DFT results

| formula | space group | case | functional | remark | highest stable charge [e] |
|---|---|---|---|---|---|
| CuAu-ordered Ga0.5Al0.5As | No. 115 | bismuth incorporated on the gallium sublattice (Bi_Ga), ordered alloy | r²SCAN with HSE06 band edges | a charge may not be stable | 2 |